Computed values

Q: What does LDA give for the (010) surface of SrPd2Al (space group Pmmn) (10.3 Å film)?
A: The surface energy γ is 1.45 J/m².

Task: estimate the r²SCAN result for the (100) surface of MgIn2Ga2 (space group P4/mbm) (10.8 Å film).
Answer: surface energy γ 0.59 J/m²

Q: What does r2SCAN+D3(BJ)-ATM give for Cu2YLaSi2(11-20) (space group P-3m1, #164) (film thickness 8.3 Å) (remark: doubtful: the cells may differ in a second way, such as a distortion that only some of them made, so their differences needn't come from the stated change)?
A: The surface energy γ is 1.69 J/m².

Q: What does r2SCAN+rVV10 give for Al4CuIr5(110) (space group P4/mmm, #123) (film thickness 8.4 Å) (remark: doubtful: it includes the strain energy of another functional's geometry)?
A: The surface energy γ is 2.67 J/m².

Task: estimate the HSE06 result for the (110) surface of Co5InAl4 (space group P4/mmm) (4.0 Å film) (remark: doubtful: it includes the strain energy of another functional's geometry).
Answer: surface energy γ 1.39 J/m²

Q: What does PBEsol give for In3AgAu2YCa2(010) (space group Amm2, #38) (film thickness 20.3 Å)?
A: The surface energy γ is 1.04 J/m².

Q: What does r2SCAN+SOC give for KCs2I3(11-20) (space group P-3m1, #164) (film thickness 7.9 Å) (remark: doubtful: it includes the strain energy of another functional's geometry)?
A: The surface energy γ is 0.17 J/m².

Task: estimate the PET-OMat-S (machine-learned potential) result for In2NiY(001) (space group Cmcm, #63) (film thickness 7.3 Å).
Answer: surface energy γ 1.14 J/m²